Computed values

Crystal  Symmetry  System  Functional  Result
Zr2TiN  Immm  (100) surface, 9.9 Å film  BEEF-vdW  DOS within ~0.2 eV of E_F 0.939 states/eV per atom
Al1 Ir1 Ni1 Zr1  F-43m  (110)-oriented surface, 4.4 Å thick film  DFT-PBEsol  DOS within ~0.2 eV of E_F 0.871 states/eV per atom
Nb6 Pd1 Ta5  Immm  (001)-oriented surface, 13.7 Å thick film  DFT-HSE06  DOS within ~0.2 eV of E_F 0.816 states/eV per atom
Co4 Ga1 Mn3  I4/mmm  (100)-oriented surface, 4.0 Å thick film  HSEsol  DOS within ~0.2 eV of E_F 0.252 states/eV per atom; spin polarization near the Fermi level 27.11 %; maximum local spin moment 4.242 μ_B